Computed values

We ran PBEsol on Sn2Au3Ni3 (Pm, monoclinic) (+0.5% biaxial strain parallel to (001)) and found that its energy relative to the unstrained cell is 0.113 meV/atom and its mean in-plane stress, positive in tension is 0.375 GPa.

We ran r²SCAN on FeZn13 (C2/m) (-0.8% biaxial strain in the (001) plane) and found that its calculated band gap is 0.00 eV.

When MoCrN2 (P3m1, trigonal) is calculated with PET-OMat-S (machine-learned potential), the volume is 9.2 Å³/atom.

When B2 ZnAu is calculated with PBEsol (remark: without LO-TO splitting), the highest zone-center phonon frequency is 143 cm-1.